[G₀W₀@r2SCAN] Ba2RhTaSe6 (P-3m1), start: r²SCAN: smallest direct quasiparticle gap from G0W0 on top of r2SCAN = 1.19 eV, energy of the minimum direct gap above Eg in r²SCAN-based G₀W₀ = 0.00 eV
[G₀W₀@r2SCAN] Cs2K3AgAs2 (C2221), start: r²SCAN: smallest direct quasiparticle gap from G0W0 on top of r2SCAN = 1.35 eV, energy of the minimum direct gap above Eg in r²SCAN-based G₀W₀ = 0.14 eV
[G₀W₀@r2SCAN] AgSrO2 (C2/m): smallest direct quasiparticle gap from G0W0 on top of r2SCAN = 1.82 eV, energy of the minimum direct gap above Eg in r²SCAN-based G₀W₀ = 0.16 eV
[G₀W₀@r2SCAN] akimotoite (magnesium metasilicate): smallest direct quasiparticle gap from G0W0 on top of r2SCAN = 9.81 eV, energy of the minimum direct gap above Eg in r²SCAN-based G₀W₀ = 0.11 eV [experiment: MgSiO3 (enstatite, Pbca): band gap 8.8 eV (300 K, normal-incidence specular reflectance)]
[G₀W₀@r2SCAN] potassium triselenide (K2Se3) (P21212), start: r²SCAN: smallest direct quasiparticle gap from G0W0 on top of r2SCAN = 2.57 eV, energy of the minimum direct gap above Eg in r²SCAN-based G₀W₀ = 0.03 eV
[G₀W₀@r2SCAN] KScCl2F2 (P4/mmm): smallest direct quasiparticle gap from G0W0 on top of r2SCAN = 8.57 eV, energy of the minimum direct gap above Eg in r²SCAN-based G₀W₀ = 0.02 eV
[G₀W₀@r2SCAN] wadsleyite (Mg2SiO4) (Imma): smallest direct quasiparticle gap from G0W0 on top of r2SCAN = 8.37 eV, energy of the minimum direct gap above Eg in r²SCAN-based G₀W₀ = 0.02 eV [experiment: Mg2SiO4 (forsterite, Pnma): optical gap 7.5 eV (single crystal, onset of absorption, possibly excitonic, band gap may be higher, optical transmission)]
[G₀W₀@r2SCAN] Ca3(CO2)(SO4)3 (C222): smallest direct quasiparticle gap from G0W0 on top of r2SCAN = 9.56 eV, energy of the minimum direct gap above Eg in r²SCAN-based G₀W₀ = 0.00 eV